Computed values

Hf3CdB4Bi (P3m1)
functional: r2SCAN
ρ_calc: 11.31 g/cc
cohesive energy: 5.92 eV per atom
density of states at the Fermi energy: 0.45 per eV per atom

YRu2Si2 (I4/mmm)
functional: r2SCAN
formation energy from the elements: -0.97 eV per atom

Zr3Co4Ge4 (Immm)
functional: r2SCAN
average volume per atom: 15.0 Å^3/atom

Ba16Ga6O (C2)
functional: r2SCAN
formation energy from the elements: -0.48 eV per atom

Ca2Cu2Ga (Immm)
functional: r2SCAN
ρ_calc: 4.49 g/cc
ΔE vs. competing phases: -7 meV/atom
cohesive energy: 3.26 eV per atom
density of states at the Fermi energy: 0.42 per eV per atom

IrPt5Ge3 (I-4m2), (001)-oriented surface
functional: RPBE
adsorption energy of intact O2 (RPBE): -0.23 eV

MnFe2B (Pnma)
functional: r2SCAN
shear modulus G: 116 GPa
E-modulus: 292 GPa

ScOI (Pmmn)
functional: HSE06
calculated electronic band gap: 3.11 eV